Simulation summary

With transition-state theory with Eckart tunneling on r²SCAN-D4//ωB97X-D3(BJ), we obtain for the exchange reaction Ti(CH3)Cl3(g) + AlCl3(g) → TiCl4(g) + Al(CH3)Cl2(g) (remark: not checked against measurements; overstated, as the saddle lies below the reactants) a log₁₀ of the second-order rate constant (cm³ molecule⁻¹ s⁻¹) in the infinite-pressure limit at 100 °C of -14.9, a log₁₀ of the second-order rate constant (cm³ molecule⁻¹ s⁻¹) in the infinite-pressure limit at 200 °C of -14.9, a log₁₀ of the second-order rate constant (cm³ molecule⁻¹ s⁻¹) in the infinite-pressure limit at 300 °C of -14.9 and a log₁₀ of the second-order rate constant (cm³ molecule⁻¹ s⁻¹) in the infinite-pressure limit at 400 °C of -14.9.
Calculations on a pair made of a vacant Ga site and Ca at the Ga position (Va_Ga–Ca_Ga) in monoclinic Ga2O3 (on Ga bonded to 4 O at 1.84 Å on average and Ga bonded to 4 O at 1.84 Å on average, magnetization 4 μB per cell at charge +2 and 3 μB per cell at charge +1, not the lowest-energy form at charge +1) with HSE (remark: it has rearranged away from the named sites; one charge is never the lowest (negative U); the same atoms are lower as another defect; the spin is unsure; the host also self-traps holes; such energies were too low in their lab check) yield a vertical photoionization energy for hole emission from charge state +2 of 2.02 eV.
With r²SCAN on r²SCAN+rVV10 geometries, we obtain for an O atom (in C11H10Co2O5; bonded to C; one of 5 alike) of the adsorbed product of the step CCTBA → CO* + C11H10Co2O5* (CCTBA dissociates at its Co-C bond) on clean Al(111) surface (coverage 0.91 × 10¹⁴ cm⁻²) (remark: the product may have lower forms) an atoms-in-molecules (AIM) charge on O in the ground state of -1.20 e, a Bader charge of O with the core hole (hole charge included) of -0.76 e, a gain in QTAIM electron population of the adsorbate due to the core hole (exaggerates the charge transfer) of 0.82 and a full span of initial-state O 1s XPS shifts within the set of like atoms (highest − lowest) of 0.81 eV.
With RPBE on r²SCAN+rVV10 geometries, we obtain for one Ta atom adsorbed on a freestanding 1H-MoS2 monolayer bearing one upper-surface V_S, at 6% biaxial tension (remark: not checked against measurements) an out-of-plane diffusion barrier across the sheet from the top side, from the landing site of 1.35 eV and a penetration barrier from below, relative to the landing site of 1.35 eV.
With r²SCAN, we obtain for CuAl2 (space group I4/mcm) (C16 structure, in tension along [110], other stresses relaxed) (remark: not checked against measurements; approximate; only a few wavevectors were tested) an ideal strength (true stress, limited by elastic instability) of 6.22 GPa and a nominal tensile strain at the onset of instability of 4.7 %.
With r²SCAN, we obtain for an In atom (bonded to 6 O; 3.31 Å from the defect) at interstitial H (charge -1; as a hydroxyl; nearest metals Zn at 2.2 Å, In at 2.3 Å, In at 2.4 Å, In at 2.6 Å and Zn at 2.7 Å) in amorphous In-Zn oxide (In:Zn = 2:1) (remark: not checked against measurements; a learned potential made the glass; it may ionize in a larger cell; metals trap two of the electrons, and in HSE06 such forms are almost never as stable as charge +1; includes a lasting rearrangement of the glass; without the cell's charged background, about 0.2 eV higher per unit of positive charge; with the core hole its sign may differ) an In 1s BE shift (initial state only) vs. mean In BE of the defect-free film of -0.41 eV and an initial-state In 1s core-level binding energy shift relative to the same atom in the defect-free structure of 0.04 eV.
Calculations on Ruddlesden-Popper-type Sr5Ti4O13 with 1 La and 1 Sc substituting for Sr and Ti, respectively, per 2 formula units (lowest-energy configuration found, zero stress, SG P1, ideal RP-cell axes a ≤ b) with PBEsol on r²SCAN+rVV10 geometries (remark: not checked against measurements) yield an avg. Ti Born effective charge (BEC, aa component) of 6.88 e, a site-averaged b-axis Born effective charge of titanium of 6.83 e, an average dynamical effective charge of titanium in the c direction of 6.04 e, an avg. Sc Born effective charge (BEC, aa component) of 4.56 e, a site-averaged b-axis Born effective charge of scandium of 5.03 e and an average dynamical effective charge of scandium in the c direction of 4.68 e.
Calculations on migration of the K interstitial in zinc-blende InP (path: the lowest for long-range travel, charge +1) with GGA-PBEsol (remark: the same calculation in r2SCAN missed its lab check) yield a lowest principal component of the activation elastic dipole tensor, transition state minus the orientation average of the ground state (positive if the crystal expands) of -6.2 eV, an intermediate principal value of the saddle-point elastic dipole tensor relative to the orientation-averaged ground state (positive = expansive) of 7.0 eV and a maximum eigenvalue of the elastic dipole difference P_saddle − ⟨Pgs⟩, with ⟨ ⟩ the average over orientations (positive = expansive) of 7.0 eV.